First-principles data

crystal, case, method, remark, E(+1/0) − E_V in terms of the 4H-SiC valence band edge [eV], +1/0 transition level below the CBM of 4H-SiC [eV], thermodynamic transition level ε(+1/0) relative to the valence band maximum of amorphous SiO₂ [eV], CTL (+1/0) depth below the a-SiO₂ CBM [eV], E(0/-1) − E_V in terms of the 4H-SiC valence band edge [eV], 0/-1 transition level below the CBM of 4H-SiC [eV]
Si vacancy near the interface of SiO₂ on the (112̄0) face of 4H-SiC, "d = 0.7 Å into 4H-SiC (interface 2), bonds to 3 C + 1 O", HSE06, one site in one model; a metastable level; the defect moves or rebonds away from this site; includes a wider rearrangement of the stack; its rebonding leaves an atom further out short of a bond; a broken-symmetry spin state; this method missed its lab check, 2.94, 0.20, 5.04, 2.43, 1.68, 1.46